Computed values

compound, space group, method, result
ordered NaSn₀.₅Ge₀.₅Cl₃, R3, r²SCAN+rVV10, electron mass (in the ab plane) 1.3 m_e; electron mass (along c) 1.1 m_e
ordered Ba₀.₇₅Ca₀.₂₅Zn, P4/mmm, r2SCAN, absorption of a small sphere in water (400 to 700 nm) 37 μm²/μm³; absorption of a small sphere in water (700 to 1350 nm) 7.0 μm²/μm³
InAu₆Zr, Pmm2, r2SCAN, mean Bader charge (Zr) 1.86 e; mean Bader charge (Au) -0.48 e; mean Bader charge (In) 1.00 e
RhYH₆, R3̄m, r²SCAN shifted to the HSE06 gap, computed onset above band gap 1.06 eV; onset of direct absorption at 10 per μm 3.13 eV; direct absorption at 589 nm 0.00 per μm; efficiency of an ideal solar cell 0.5 μm thick by direct absorption 2.9 %